Compound, Space group, Case, Method, Remark, Substitutional energy [eV]
tetragonal Ti2V2GeSi, #99, "Zr atom occupying a vanadium lattice site, on 1 of 8 sublattice sites", rev-vdW-DF2, doubtful: it includes the strain energy of another functional's geometry, 0.80
tetragonal NiAl8, #139, "Sn atom occupying an Al lattice site (next to 11 Al and 1 Ni), on 1 of 24 sublattice sites", OFR2, doubtful: it includes the strain energy of another functional's geometry, 0.96
rhombohedral Ti3Al2, #166, "Zr atom occupying a Ti lattice site (next to 7 Al and 7 Ti), on 1 of 21 sublattice sites", DFT-PBEsol, -, 0.15
tetragonal Ba2Pd4CuSn3, #115, "Sr atom occupying a Ba lattice site, on 1 of 8 sublattice sites", r2SCAN+SOC, doubtful: it includes the strain energy of another functional's geometry, -0.07
VAl12, Im-3, "Ga substituting for Al, 1 in 24", DFT (r2SCAN), -, 0.04
Ti4GaC2Se, P-6m2, "Zr substituting for Ti (site 2 of 2), 1 in 16", hybrid DFT (HSE06), -, 0.05
Hf4C2SbTe, P-6m2, "Mo substituting for Sb, 1 in 4", DFT (r2SCAN), -, 2.69
high-pressure clinoenstatite (MgSiO3), C2/c, "Bi substituting for Si, 1 in 8", SevenNet-l3i5 (machine-learned potential), -, 7.18
tetragonal ScTa2Al4, #139, "Hf atom occupying a Sc lattice site, on 1 of 4 sublattice sites", DFT-PBEsol, -, 0.24
monoclinic Ba3Pd2Zn4, #12, "Li atom occupying a Zn lattice site (next to 1 Pd and 2 Zn), on 1 of 12 sublattice sites", r2SCAN+rVV10, doubtful: it includes the strain energy of another functional's geometry, 0.38
chalcopyrite CdSiAs2, -, "Zr atom occupying a Cd lattice site, on 1 of 8 sublattice sites", DFT (r2SCAN), -, 0.59
monoclinic SnGe4, #12, "In atom occupying a Sn lattice site, on 1 of 6 sublattice sites", DFT-PBEsol, -, -0.05
Sc3InN4, Pmmn, "Ti substituting for Sc (site 2 of 3), 1 in 12", DFT-PBEsol, -, 0.65
rhombohedral NaBiF6, #148, "Li atom occupying a Na lattice site, on 1 of 4 sublattice sites", DFT-PBEsol, -, 0.06
L21 Co2MnGa, -, "Ir atom occupying a Ga lattice site, on 1 of 8 sublattice sites", MACE-MPA-0 (machine-learned potential), -, 1.66
CuAu-type CuInS2, -, "Na atom occupying an In lattice site, on 1 of 8 sublattice sites", DFT-PBEsol, -, 0.42
1T-HfSe2, #164, "La atom occupying a Hf lattice site, on 1 of 9 sublattice sites", MACE-MPA-0+D3(BJ) (machine-learned potential), -, 0.23
orthorhombic Ti2WMoSe8, #44, "Cd atom occupying a Ti lattice site, on 1 of 4 sublattice sites", r2SCAN+D3(BJ), -, 3.55
2H-GaS, -, "Zn atom occupying a S lattice site, on 1 of 16 sublattice sites", SevenNet-l3i5 (machine-learned potential), doubtful: it includes the strain energy of another functional's geometry, 2.53
MgCu2SiSe4, Pmn21, "C substituting for Se (site 3 of 3), 1 in 16", MACE-MPA-0+D3(BJ) (machine-learned potential), -, 2.77
hexagonal YSi2, -, "Sn atom occupying a Si lattice site, on 1 of 16 sublattice sites", DFT (r2SCAN), doubtful, 0.95
triclinic SrGe2O5, #2, "Si atom occupying a Ge lattice site (site 1 of 3), on 1 of 8 sublattice sites", DFT (r2SCAN), -, -2.71
triclinic Pt7In3, #2, "Ni atom occupying a Pt lattice site (site 1 of 4), on 1 of 21 sublattice sites", DFT-PBEsol, -, 0.38
ilmenite CdSnO3, R-3, "H substituting for O, 1 in 24", SevenNet-0+D3(BJ) (machine-learned potential), -, 3.27